Calculated properties

Within TASK, Sn on Ga's site with added H near the interface of amorphous Al2O3 on β-Ga2O3(-201) (0.5 Å deep, β-Ga2O3 side of interface 1) (remark: one site in one model; a metastable level in HSE06; the same calculation in HSE06 missed its lab check) is found to have a thermodynamic transition level ε(+2/+1) relative to the β-Ga2O3 VBM of 3.87 eV.